Computed values

Compound, Space group, System, measured, Theory, Result
silver metaborate, C2/m, -, -, PBEsol, orientationally averaged effective hole mass (harmonic average) 1.954 m_e
Ga3 In1 Se2 Te2, R3m, -, -, LDA, formation energy per atom -0.39 eV atom⁻¹
Al3 Ga1 N6 Sc2, P3m1, -, -, PBEsol, modulus of rigidity (Hill average) 161.2 GPa; aggregate Young's modulus Y (VRH) 393.9 GPa; C11 482.4 GPa; C12 131.6 GPa; C13 87.93 GPa
ScGa2Al2N5, R3m, -, -, SevenNet-l3i5 (machine-learned potential), volume per atom 11.9 Å³/atom
Al1 Co7, Fm-3m, uniaxial [001] strain of +0.75%, -, PET-OMat-S (machine-learned potential), volume per atom 11.1 Å³/atom
Ga1 Ta1 Zr1, P4/nmm, -, -, r2SCAN, formation energy per atom -0.46 eV atom⁻¹
RbCdClBr2, P21/m, +1.5% biaxial strain in the (001) plane, -, PET-OMAD-S (machine-learned potential), volume per atom 32.3 Å³/atom
hexagonal indium(III) nitride, -, +5.4% shear deformation between [1-100] and [11-20], -, r2SCAN, E(ε) − E(0) 8.058 meV/atom; shearing stress (τ) 3.043 GPa
Ga3 In1 P4, R3m, -, -, PBEsol, volume per atom 21.4 Å³/atom
CdZnSi2As4, I-4, "+2% biaxial strain in the (100) plane, other dimensions held", -, HSE06, lowest optical-branch frequency at the BZ center (negative for an imaginary mode) 66.54 cm-1
tantalum phosphide, I4_1md, uniaxial [001] strain of -2.4%, -, PET-MAD-S 1.6 (machine-learned potential), lowest optical-branch frequency at the BZ center (negative for an imaginary mode) 132.8 cm-1
cubic aluminum nitride, F-43m, -, "AlN (phase not stated): thermal conductivity = 181 W/(m K) (ceramic, sintered with 8% YF3, yttrium aluminate second phase)", PET-OMat-S (machine-learned potential), "orientation-averaged phonon thermal conductivity at 300 K 273.2 W/(m·K); κl,avg (300 K, no isotope scattering) 273.7 W/(m·K)"